First-principles data

At the r²SCAN level, ordered In<sub>0.2</sub>Ga<sub>0.4</sub>Al<sub>0.4</sub>P (Imm2) shows a ΔH<sub>f</sub> of -0.57 eV atom⁻¹. At the r2SCAN+SOC level, C<sub>5</sub>Mo<sub>4</sub>SiW<sub>2</sub> (P3m1) shows a ΔH<sub>f</sub> of -0.14 eV atom⁻¹.